Calculated properties

Compound, Space group, Functional, Result
gallium titanium selenide GaTi4Se8, "F-43m, no. 216", HSE06, calculated band gap 0.9 eV
calcium iridium germanide CaIrGe3, "I4mm, no. 107", r2SCAN, product of resistivity and electron mean free path along the least favourable axis 23.5 ×10⁻¹⁶ Ω m²
cesium potassium neptunium sulfide CsK2Np3S8, "Pc, no. 7", r2SCAN+rVV10, Nv at room temperature 9.5e+19 cm^-3; E(VB) − E(VB−1) in the spin channel of the valence-band maximum 0.00 eV; ΔE to VB top of opposite spin 0.62 eV
HfTa2Ga4 intermetallic, "I4/mmm, no. 139", r2SCAN, D(EF) with spin-orbit interaction 0.20 per eV per atom